DFT results

formula; system; functional; remark; result
gaseous GeHI; name: iodogermylene; r2SCAN-D4//ωB97X-D3(BJ); "not checked against measurements; probably a little low, as the bonds to iodine come out too short"; "vertical electron affinity 1.47 eV; anion vertical detachment energy 1.71 eV"
amorphous SiO2 with 4.1 OH per nm²; reaction Mo(C6H6)2 → Mo(C6H6)* + C6H6, 1.45 nm² cell, gas at 10 Pa; transition-state theory on optB88-vdW//r2SCAN+rVV10; "r2SCAN+rVV10 missed its lab check on sticking probabilities; a lower path may exist; one patch of a glass that a learned potential made; the products lie above the transition state; the slab has a lower form; with estimated vibrations"; log10 of the rate constant of the reaction from the adsorbed state in s⁻¹ (250 °C) -2.5
S_Sc in Al3Sc(111) (Al/Sc-terminated, site depth 2.6 Å); S moves off-site on relaxation; r2SCAN+rVV10 on rescaled rev-vdW-DF2 geometries; the same calculation in rev-vdW-DF2 missed its lab check on pure metals; "substitution energy (S taken from gaseous H2S minus H2, Sc returned to solid Sc) 1.94 eV; segregation energy (from the like site 4.9 Å deep, negative if this site is favored) -0.86 eV"
the aqueous cleavage of the Si-F bond of Si(OH)2F-F by water; 3 further explicit waters, in pure water, associative path; r2SCAN-D4/SMD//B3LYP-D4; this method missed its lab check; "Gibbs energy barrier at 25 °C (largest rise from the reactants or any minimum reached first) 37.8 kJ/mol; log10 of the Eyring rate per bond in s⁻¹ (25 °C, in pure water) 6.2"